First-principles data

At the PET-OMAD-S+D3(BJ) (machine-learned potential) level, triclinic Ag8 Se1 Te3 (P1, No. 1) shows a ΔH_f of 0.0 eV/atom.
At the DFT (PBEsol) level, orthorhombic Co5 Mo1 (Cmmm, No. 65) shows a ΔH_f of 0.0 eV/atom.
According to DFT (r2SCAN), tetragonal In4 K1 Pb2 Rb3 Sn2 (I4mm, No. 107) has a ΔH_f of -0.3 eV/atom.
According to DFT (PBEsol), tetragonal Ba1 N2 S4 Sr1 Ta2 (I4mm, No. 107) has a ΔH_f of -1.3 eV/atom.
According to MACE-MPA-0 (machine-learned potential), CaLaPdAu (F-43m) has a ΔH_f of -0.8 eV/atom.
According to SOGGA, tetragonal Ge4 Hf1 V4 Zr3 (I4mm, No. 107) has a ΔH_f of -0.8 eV/atom.
At the hybrid DFT (HSE06) level, orthorhombic Au2 Sn1 Y2 (Immm, No. 71) shows a ΔH_f of -0.8 eV/atom.
At the SevenNet-0 (machine-learned potential) level, monoclinic Al1 N2 Sc1 (C2/m, No. 12) shows a ΔH_f of -1.5 eV/atom.
According to DFT (PBEsol), Sr2LaAl9 (R-3m) has a ΔH_f of -0.3 eV/atom.
At the DFT (r2SCAN) level, tetragonal As1 Lu2 O2 Sb1 Zn2 (P4mm, No. 99) shows a ΔH_f of -1.9 eV/atom.
According to DFT (PBEsol), spinel magnesium orthosilicate has a ΔH_f of -2.9 eV/atom. Experimentally, Mg2SiO4 (Fd-3m) has a formation enthalpy of -2133 kJ/mol (γ, 298 K).
According to rVV10, rhombohedral Ca1 Cl1 Cs1 S1 (R3m, No. 160) has a ΔH_f of -2.1 eV/atom.
According to PET-OMAD-S (machine-learned potential), cubic Sb3 Sc4 Se1 (Pm-3m, No. 221) has a ΔH_f of -1.2 eV/atom.
At the DFT (r2SCAN) level, tetragonal Ga3 La1 Ni1 (I4mm, No. 107) shows a ΔH_f of -0.7 eV/atom.
According to r2SCAN+D3(BJ)-ATM, tetragonal Ge1 N4 Si1 Zn2 (I-4, No. 82) has a ΔH_f of -0.7 eV/atom.
At the DFT (r2SCAN) level, rhombohedral As2 In5 P1 Sb2 (R3m, No. 160) shows a ΔH_f of -0.3 eV/atom.
At the DFT (PBEsol) level, Cu3RhAl4 (Im-3m) shows a ΔH_f of -0.4 eV/atom.
At the HSE06+D3(BJ) level, monoclinic As2 F2 H4 Sn1 (C2/m, No. 12) shows a ΔH_f of -0.6 eV/atom.
According to optB86b-vdW, rhombohedral Pd3 Pt1 Sr2 (R-3m, No. 166) (remark: doubtful: it includes the strain energy of another functional's geometry) has a ΔH_f of -0.7 eV/atom.
According to r2SCAN+SOC, LuNbS4 (P2/c) has a ΔH_f of -1.5 eV/atom.
At the MS-B86bl level, monoclinic potassium nitrite (Cm, No. 8) shows a ΔH_f of -0.8 eV/atom. As measured, it has a formation enthalpy of -0.9592 eV/atom (monoclinic, 298 K).
According to rVV10, rhombohedral P2 S1 Te2 (R-3m, No. 166) has a ΔH_f of 0.1 eV/atom.
According to optB88-vdW, tetragonal Al2 Au1 Ba1 Pt1 (I4mm, No. 107) has a ΔH_f of -0.9 eV/atom.
At the hybrid DFT (HSE06) level, Y2MoNbSi2 (P-4m2) (remark: doubtful: it includes the strain energy of another functional's geometry) shows a ΔH_f of -0.7 eV/atom.